Computed values

formula  space group  theory  result
Y-Mn-In compound YMnIn  Amm2, #38  r²SCAN  total magnetic moment per atom 0.3 μB per atom
cesium cobalt oxide (CsCo3O6)  C2, #5  r2SCAN+U  density 4.65 g/cm³; formation energy ΔE_cp relative to the most competing phases -7 meV/atom